CsAgTe in P4/nmm by r²SCAN+rVV10 -> density 5.88 g/cm³, energy above competing phases 35 meV/atom, cohesive energy 2.89 eV/atom
I-Cu2MoS4 in I-42m by r²SCAN+D4 -> density 3.98 g/cm³, energy above competing phases 59 meV/atom